Calculated properties

Compound  Symmetry  Functional  Remark  Result
monoclinic Ti4Nb2Bi  C2, no. 5  r2SCAN  -  number of electrons in occupied 3d states per Ti atom 2.9; occupied Ti 3d band center relative to the Fermi level -1.23 eV; number of electrons in occupied 4d states per Nb atom 4.4; occupied Nb 4d band center relative to the Fermi level -1.70 eV; number of electrons in occupied 6s states per Bi atom 1.6; occupied Bi 6s band center relative to the Fermi level -12.02 eV
orthorhombic Li5(PO4)F2  Amm2, no. 38  r2SCAN  -  distance between the nearest phosphorus and oxygen atoms 1.55 Å; distance between the nearest lithium and fluorine atoms 1.85 Å
KSm(SO4)2·H2O  P21/c  r2SCAN  4f levels left out  energy above hull (E_hull) 2 meV per atom; D_calc 3.48 g/cm3
triclinic C12H18N2O3S  P-1, no. 2  r2SCAN+rVV10  -  zz component of the S electric-field-gradient tensor in its principal axis system 2.62 ×10²¹ V/m²; S quadrupolar asymmetry parameter ηQ 0.38; unsigned quadrupole coupling constant (QCC) of S 4.40 MHz; highest nuclear quadrupole resonance frequency of sulfur 2.25 MHz
Na2RhH5  Pnma  r2SCAN  -  splitting of the top two valence bands 0.00 eV
rhombohedral Sr2Ni2Cu  R-3m, no. 166  r2SCAN+rVV10  -  interband contribution to ε2 at 3 eV 5.7; interband contribution to ε2 at 5 eV 2.7
monoclinic K3AgMg2F9  C2/m, no. 12  r2SCAN  -  E(VB) − E(VB−1) in the spin channel of the valence-band maximum 0.37 eV
Y12Pt6In  Im-3  r2SCAN  -  computed electronic band gap 0.0 eV